Formula & Symmetry & System & Method & Remark & Result \\
\hline
Mn5Si3-type Zr5Si3 & - & Ta_Zr center (8-fold site), substitution level 1/20 & HSE12 & - & D(E) averaged from about 0.4 eV below to about 0.4 eV above EF 0.336 states/eV per atom \\
Ag2 Au2 La1 & I4/mmm & - & PBEsol & - & lowest ω_opt(Γ) (< 0 if imaginary) 67.12 1/cm \\
S1 Zn1 & Cm & Si_Zn center (site 2 of 5), substitution level 1/15 & PBEsol & doubtful: this method may have relaxed the cell to another structure than the given one & substitutional energy 2.90 eV \\
Eu3Cu2Zn2P4 & P-3m1 & - & HSE06 & - & D(E) averaged from about 0.4 eV below to about 0.4 eV above EF 0.072 states/eV per atom; spin polarization near the Fermi level 88.56 %; highest spin magnetic moment among all atomic sites 6.928 μB \\
Co1 Si2 W1 Zr1 & I-4m2 & (100) surface, film 5.6 angstroms in thickness & BEEF-vdW & - & magnetization M 0.08 Bohr magnetons per atom \\
Hf2 S1 & P6_3/mmc & Pd_Hf center, 6.25% Pd doping & PBEsol & - & D(E) averaged from about 0.4 eV below to about 0.4 eV above EF 0.514 states/eV per atom \\
S2 Sn1 Zn1 & - & In_Zn center in a sheet, substitution level 1/8 & HSE06 & - & calculated largest spacing between adjacent energy levels near the Fermi level 0.974 eV; calculated energy gap between occupied and unoccupied states 0.816 eV; net spin magnetisation per cell 1 μB; highest spin magnetic moment among all atomic sites 0.145 μB \\
Ag3 Pd12 Rh1 & P4/mmm & Va_Ag[0] center (site 1 of 2), 32-atom supercell, referenced to the pure elements & MACE-MPA-0 (machine-learned potential) & - & defect formation energy 1.39 eV \\
ordered CuAlS1.5Te0.5 & C2 & Sb_Te center, substitution level 1/4 & PBEsol & doubtful & net spin magnetisation per cell 0.105 μB; highest spin magnetic moment among all atomic sites 0.020 μB \\
Pt & - & (10-10) slab, about 10 Å thick, with silver in place of the outermost platinum & PBEsol & - & mean distance to the closest neighbouring atom 2.685 angstrom; vertical height h between the lowest and highest atoms 7.278 angstrom; nearest-neighbor distance between a substituted site and the rest of the film 2.788 angstrom \\
Nb3Au & Pm-3n & Rh substituting for Au, 1 in 8 & PBEsol & - & substitutional energy -0.61 eV \\
Ag1 Ga1 O1 S1 & P2_1/c & (001) surface, film 11.6 angstroms in thickness & HSE06 & - & conduction band minimum below the vacuum level 4.13 eV \\
spinel GeCu2O4 & I41/amd & Mo substituting for Cu, 1 in 8 & PBEsol & doubtful: it relaxed to a cell whose proportions differ from the given one's by over 8% & substitutional energy -2.03 eV \\
β′-MoO3 & P21/c & Mg substituting for Mo (site 1 of 2), 1 in 8 & r2SCAN & - & net spin magnetisation per cell 4 μB; highest spin magnetic moment among all atomic sites 1.469 μB \\
Cl6 Cs1 In1 Mn1 & P312 & - & HSE06 & - & highest spin magnetic moment among all atomic sites 4.631 μB \\
Hf2In5 & - & (100) film, about 10 Å thick & v2-sregTM & - & work function Φ 3.86 eV \\
Bi1 Sb5 Se3 Te6 & P3m1 & Se_Te[0] center (site 5 of 6), 45-atom supercell, referenced to the pure elements & r2SCAN+D3(BJ) & - & defect formation energy -0.13 eV \\
YCuPb & P63mc & (10-10) surface, 15.8 Å film & LDA & - & D(E) averaged from about 0.2 eV below to about 0.2 eV above EF 0.384 states/eV per atom \\
Si1 Ta1 & P2_13 & - & LDA (VWN) & - & D(E) averaged from about 0.2 eV below to about 0.2 eV above EF 0.342 states/eV per atom \\
Ca2 Pd6 Sb1 & C2/m & (100) surface, film 4.7 angstroms in thickness & HSE06 & doubtful: it includes the strain energy of another functional's geometry & specific surface energy 1.04 J/m² \\
Mo1 W5 & P4/mmm & (110) surface, film 6.7 angstroms in thickness & HSE06 & - & calculated energy band gap 0.00 eV \\
NiAgCu2 & R3m & (11-20) surface, 7.9 Å film & PBEsol & - & work function Φ 4.36 eV \\
Cr5 Mn1 Si2 & P-4m2 & Cr_Si[0] center, 32 atoms/cell & PBEsol & - & D(E) averaged from about 0.4 eV below to about 0.4 eV above EF 0.833 states/eV per atom \\
Ag3 Au2 La3 & P-62m & O_i[0] center, 24 atoms/cell & HSEsol & - & D(E) averaged from about 0.4 eV below to about 0.4 eV above EF 0.575 states/eV per atom \\